DFT results

α-Ti [P63/mmc], (10-10) plane strained biaxially by +1.2% by vdW-DF (remark: without LO-TO splitting) => ω_max(Γ) 162 1/cm